## Cr2GaAs [P21], +2.25% shear strain between [100] and [010]
PBEsol results
DOS near EF (about ±0.2 eV): 0.927 states/eV per atom
spin polarisation in the vicinity of the Fermi level: 21.70 %
maximum local spin moment: 1.234 μB
ΔE vs. the undeformed cell: 1.944 meV per atom
σ_shear: 2.116 GPa

## MoAs [I41md]
MS2 results
DOS near EF (about ±0.2 eV): 0.644 states/eV per atom
average electron speed at the Fermi level: 3.667 10⁵ m/s

## cubic MoCo2 [Fd-3m]
PBE results
DOS near EF (about ±0.2 eV): 1.528 states/eV per atom
spin polarisation in the vicinity of the Fermi level: -36.77 %
maximum local spin moment: 0.937 μB

## monoclinic Zr2GeSi3 [C2], lattice fixed to that of Ti2GeSi3
MS2 results
DOS near EF (about ±0.2 eV): 0.289 states/eV per atom